{"compound": "gas-phase ligand exchange Ti(CH3)2Cp2 + AlCl3 → Ti(CH3)Cp2Cl + Al(CH3)Cl2", "method": "transition-state theory with Eckart tunneling on ωB97M-V//ωB97X-D3(BJ)", "remark": "not checked against measurements; overstated, as the saddle lies below the reactants", "log₁₀ of the rate coefficient in cm³ molecule⁻¹ s⁻¹ at 100 °C in the high-pressure limit": -9.6, "log₁₀ of the rate coefficient in cm³ molecule⁻¹ s⁻¹ at 200 °C in the high-pressure limit": -10.0, "log₁₀ of the rate coefficient in cm³ molecule⁻¹ s⁻¹ at 300 °C in the high-pressure limit": -10.9, "log₁₀ of the rate coefficient in cm³ molecule⁻¹ s⁻¹ at 400 °C in the high-pressure limit": -11.6}
{"compound": "In-Ga-Zn oxide (amorphous, 2:3:1 metal atomic ratio)", "system": "Ga atom (bonded to 4 O at 1.80 to 1.98 Å), sample 6, generated by quenching, no defect introduced", "method": "LAK on r²SCAN geometries", "remark": "such values missed their lab check; a learned potential made the glass", "⁷¹Ga quadrupolar coupling constant C_Q [MHz]": 25.0}
{"compound": "In-O bond breaking by OH⁻(aq) in In2O3 modeled as an InCl2(H2O)-OIn(OH)2(H2O) cluster", "system": "3 additional explicit water molecules, 1 M etchant, hydrolysis", "method": "r²SCAN-D4/SMD//B3LYP-D4", "remark": "this method missed its lab check; the change with temperature is unreliable; the metal has fewer neighbors than in many solids, so may react far more easily than its film; the metal may hold too few waters; ωB97M-V's barriers on metals are below measured ones; forms with a further bridge, which can be much lower, were left out", "lg(k/s⁻¹) per bond from Eyring theory at 80 °C and c(etchant) = 1 mol/L": 8.8}
{"compound": "alpha-quartz SiO2", "system": "complex formed by a Na interstitial defect and Hf replacing Si, charge 0, spin 1/2, about C1 symmetry, nucleus: Hf with 4 O at 1.95 to 2.03 Å, part of the defect and with the most spin", "method": "r²SCAN on HSE06 geometries", "remark": "this charge is never the stable one", "atomic spin population (Voronoi partitioning) [electrons]": 0.556}
{"compound": "clean Ru(0001)", "system": "band of the rock of CH3 bonded to N (2 modes per cell) at the reacting site after the step NMe2* → NMe* + CH3* (earlier: NMe2 is adsorbed alone), slab model with a cell area of 1.0 nm²", "method": "rev-vdW-DF2", "remark": "not checked against measurements; the product may have lower forms", "IR intensity per cell with the field normal to the surface [km/mol]": 0.0}
{"compound": "SiH4 adsorbed on Si-terminated Mo3Si(110) precovered with 5.9 I per nm²", "system": "1.35 nm² cell", "method": "r²SCAN+rVV10//rev-vdW-DF2", "remark": "a rough estimate, and no saddle", "adlayer penetration energy, referenced to the gas-phase molecule [eV]": 1.13}
{"compound": "the gas-phase abstraction Ni(Me-amd)2 + H → Ni(CH3NC(CH3)NCH2)(Me-amd) + H2", "system": "Me-amd: N,N'-dimethylacetamidinate", "method": "ωB97M-V//ωB97X-D3(BJ)", "remark": "this method missed its lab check on transition metals' reaction enthalpies; spin-contaminated", "enthalpy of reaction at 298 K [kJ mol⁻¹]": -89.2, "Gibbs free energy of the products relative to the reactants at 100 °C and 1 bar [kJ mol⁻¹]": -101.0, "Gibbs free energy of the products relative to the reactants at 200 °C and 1 bar [kJ mol⁻¹]": -104.6, "Gibbs free energy of the products relative to the reactants at 300 °C and 1 bar [kJ mol⁻¹]": -108.4, "Gibbs free energy of the products relative to the reactants at 400 °C and 1 bar [kJ mol⁻¹]": -112.2}
{"compound": "RuCp2 adsorbed on fluorinated monoclinic ZrO2(001), with 7.5 bridging F per nm²", "system": "adsorbed as the whole molecule, 0.93 per square nanometre", "method": "r²SCAN+rVV10", "net charge of the adsorbed species by Bader partitioning [e]": 0.08, "VL shift upon adsorption [eV]": -0.67}